* ZnHfBi (space group P4/nmm): HISS (remark: without LO-TO splitting) top zone-centre optical mode 181 cm⁻¹